DFT results

At the HSE06 level, a BaSrPBr(11-20) slab (space group R3m) (d<sub>slab</sub> = 6.8 Å) shows a mean nearest-neighbour (NN) spacing of 3.001 Å, a geometric slab thickness excluding atomic radii of 4.605 Å and a shortest nearest-neighbor distance of 2.875 Å.